r2SCAN run on As2CLi3Mn2 [C2/m] finished: energy gain of the most stable altermagnetic configuration over the lowest non-altermagnetic one = 0.0 meV per magnetic atom, average altermagnetic spin splitting = 0.073 eV, maximal altermagnetic spin-splitting energy = 0.24 eV